Simulation summary

r2SCAN+U predicts that CrSnO4 in C2/m, No. 12 (for T = 600 K) has a median free path ℓ of the phonons that carry heat of 20 nm, a median velocity of the phonons responsible for heat conduction of 4.0 km s⁻¹ and a τ_median of heat-conducting phonons of 4.4 ps.
r2SCAN predicts that Co2MnS4 in Fd-3m (at 300 K) has a median free path ℓ of the phonons that carry heat of 120 nm, a median velocity of the phonons responsible for heat conduction of 3.2 km s⁻¹ and a τ_median of heat-conducting phonons of 34 ps.
r2SCAN+rVV10 predicts that Ca3In2As4 in Pnnm, No. 58 (for T = 600 K) has a median free path ℓ of the phonons that carry heat of 11 nm, a median velocity of the phonons responsible for heat conduction of 2.3 km s⁻¹ and a τ_median of heat-conducting phonons of 4.6 ps.
r2SCAN predicts that Cu4MnSi2S7 in C2 (at 300 K) has a median free path ℓ of the phonons that carry heat of 160 nm, a median velocity of the phonons responsible for heat conduction of 3.0 km s⁻¹ and a τ_median of heat-conducting phonons of 43 ps.
r2SCAN predicts that ZnPdO3 in R-3, No. 148 (for T = 300 K) has a median free path ℓ of the phonons that carry heat of 64 nm, a median velocity of the phonons responsible for heat conduction of 3.2 km s⁻¹ and a τ_median of heat-conducting phonons of 16 ps.
r2SCAN predicts that BaLaSi4N7 in P6_3mc, No. 186 (for T = 600 K) has a median free path ℓ of the phonons that carry heat of 16 nm, a median velocity of the phonons responsible for heat conduction of 3.4 km s⁻¹ and a τ_median of heat-conducting phonons of 3.7 ps.
r2SCAN predicts that ordered Ga0.5Al0.5F3 in R-3, No. 148 (for T = 600 K) has a median free path ℓ of the phonons that carry heat of 9.7 nm, a median velocity of the phonons responsible for heat conduction of 3.3 km s⁻¹ and a τ_median of heat-conducting phonons of 2.6 ps.
r2SCAN gives Ca2GeB2O7 in P-42_1m, No. 113 (for T = 600 K) a median free path ℓ of the phonons that carry heat of 19 nm, a median velocity of the phonons responsible for heat conduction of 4.4 km s⁻¹ and a τ_median of heat-conducting phonons of 4.4 ps.
r2SCAN gives orthorhombic ZnSiN2 in Pna2_1, No. 33 (for T = 600 K) a median free path ℓ of the phonons that carry heat of 240 nm, a median velocity of the phonons responsible for heat conduction of 4.7 km s⁻¹ and a τ_median of heat-conducting phonons of 42 ps.
r2SCAN gives Ba2Zn2O2TeSe in P3m1, No. 156 (for T = 300 K) a median free path ℓ of the phonons that carry heat of 18 nm, a median velocity of the phonons responsible for heat conduction of 1.8 km s⁻¹ and a τ_median of heat-conducting phonons of 10 ps.
r2SCAN gives Pr3Si2O7Cl3 in P2_1, No. 4 (for T = 300 K) a median free path ℓ of the phonons that carry heat of 21 nm, a median velocity of the phonons responsible for heat conduction of 2.8 km s⁻¹ and a τ_median of heat-conducting phonons of 7.7 ps.
r2SCAN+rVV10 gives YBiTe3 in P21/m (at 300 K) a median free path ℓ of the phonons that carry heat of 44 nm, a median velocity of the phonons responsible for heat conduction of 1.4 km s⁻¹ and a τ_median of heat-conducting phonons of 32 ps.
r2SCAN predicts that Li6TeO6 in R-3, No. 148 (for T = 300 K) has a median free path ℓ of the phonons that carry heat of 24 nm, a median velocity of the phonons responsible for heat conduction of 4.6 km s⁻¹ and a τ_median of heat-conducting phonons of 4.7 ps.
r2SCAN gives Co3MnSe4 in P-43m, No. 215 (for T = 300 K) a median free path ℓ of the phonons that carry heat of 80 nm, a median velocity of the phonons responsible for heat conduction of 1.9 km s⁻¹ and a τ_median of heat-conducting phonons of 32 ps.
r2SCAN gives Ca4IrO6 in R-3c (at 600 K) a median free path ℓ of the phonons that carry heat of 8.1 nm, a median velocity of the phonons responsible for heat conduction of 3.1 km s⁻¹ and a τ_median of heat-conducting phonons of 1.9 ps.
r2SCAN predicts that Ti8CN7 in Fm-3m, No. 225 (for T = 600 K) has a median free path ℓ of the phonons that carry heat of 92 nm, a median velocity of the phonons responsible for heat conduction of 5.6 km s⁻¹ and a τ_median of heat-conducting phonons of 12 ps.
r2SCAN+rVV10 predicts that KMgSb in P4/nmm, No. 129 (for T = 600 K) has a median free path ℓ of the phonons that carry heat of 15 nm, a median velocity of the phonons responsible for heat conduction of 2.0 km s⁻¹ and a τ_median of heat-conducting phonons of 7.2 ps.
r2SCAN+U gives BaCuFeF7 in Cc, No. 9 (for T = 300 K) a median free path ℓ of the phonons that carry heat of 15 nm, a median velocity of the phonons responsible for heat conduction of 2.3 km s⁻¹ and a τ_median of heat-conducting phonons of 6.1 ps.
r2SCAN gives Mo2C in Pbcn, No. 60 (for T = 600 K) a median free path ℓ of the phonons that carry heat of 31 nm, a median velocity of the phonons responsible for heat conduction of 2.9 km s⁻¹ and a τ_median of heat-conducting phonons of 12 ps.
r2SCAN predicts that NaScS2 in R-3m (at 300 K) has a median free path ℓ of the phonons that carry heat of 13 nm, a median velocity of the phonons responsible for heat conduction of 2.9 km s⁻¹ and a τ_median of heat-conducting phonons of 4.6 ps.
r2SCAN gives Li2ZrN2 in P-3m1 (at 300 K) a median free path ℓ of the phonons that carry heat of 33 nm, a median velocity of the phonons responsible for heat conduction of 4.6 km s⁻¹ and a τ_median of heat-conducting phonons of 6.4 ps.
r2SCAN gives Zr2Ni2AlSb in I-42d, No. 122 (for T = 600 K) a median free path ℓ of the phonons that carry heat of 28 nm, a median velocity of the phonons responsible for heat conduction of 3.2 km s⁻¹ and a τ_median of heat-conducting phonons of 7.9 ps.
r2SCAN predicts that CrTeS in F-43m (at 600 K) has a median free path ℓ of the phonons that carry heat of 8.1 nm, a median velocity of the phonons responsible for heat conduction of 1.4 km s⁻¹ and a τ_median of heat-conducting phonons of 5.3 ps.
r2SCAN predicts that anti-bixbyite Mg3N2 (for T = 300 K) has a median free path ℓ of the phonons that carry heat of 69 nm, a median velocity of the phonons responsible for heat conduction of 5.2 km s⁻¹ and a τ_median of heat-conducting phonons of 12 ps.